DFT results

Formula & Method & Remark & Result \\
\hline
CuInTe$_{2}$(110) on top of cubic CuI(110) & r2SCAN+rVV10 & not checked against measurements & valence-band edge of CuInTe$_{2}$ above that of CuI 0.16 eV; conduction-band edge of CuInTe$_{2}$ above that of CuI -1.08 eV \\
Ca$_{2}$Si(011) on top of Gd$_{3}$NbO$_{7}$(100) & r2SCAN+rVV10 with HSE06 band edges & 4f levels left out & valence-band edge of Ca$_{2}$Si above that of Gd$_{3}$NbO$_{7}$ 3.09 eV; conduction-band edge of Ca$_{2}$Si above that of Gd$_{3}$NbO$_{7}$ -0.49 eV \\
BiOF(001) on top of MgCN$_{2}$(01$\bar{1}$2) & r2SCAN+rVV10 with HSE06 band edges & - & valence-band edge of BiOF above that of MgCN$_{2}$ -1.87 eV \\
CuBr(100) on top of AlInP$_{2}$(001) [zincblende (100)], lattice match 4 & r2SCAN+rVV10 with dielectric-dependent hybrid r2SCAN band edges & this method missed its lab check & valence-band edge of CuBr above that of AlInP$_{2}$ 0.00 eV; conduction-band edge of CuBr above that of AlInP$_{2}$ 0.30 eV \\
P-4m2 AlInAs2(001) [zincblende (100)] on I-42d CdGeAs2(100), fit 4 & HSE06 & not checked against measurements & valence-band edge of AlInAs$_{2}$ above that of CdGeAs$_{2}$ -0.26 eV; conduction-band edge of AlInAs$_{2}$ above that of CdGeAs$_{2}$ 0.70 eV \\
InN(11$\bar{2}$0) on top of AgGaSe$_{2}$(101) & r2SCAN+rVV10 with HSE06 band edges & - & valence-band edge of InN above that of AgGaSe$_{2}$ -0.31 eV; conduction-band edge of InN above that of AgGaSe$_{2}$ -1.02 eV \\
LiB$_{3}$O$_{5}$(100) on top of ZnAl$_{2}$S$_{4}$(110) & r2SCAN+rVV10 with HSE06 band edges & - & valence-band edge of LiB$_{3}$O$_{5}$ above that of ZnAl$_{2}$S$_{4}$ -4.22 eV; conduction-band edge of LiB$_{3}$O$_{5}$ above that of ZnAl$_{2}$S$_{4}$ 0.78 eV \\
Fd-3m Si(110) on P-4m2 AlGaAs2(100) [zincblende (110)], fit 2 & r2SCAN+rVV10 with HSE06 band edges & not checked against measurements & valence-band edge of Si above that of AlGaAs$_{2}$ 0.07 eV; conduction-band edge of Si above that of AlGaAs$_{2}$ -0.56 eV \\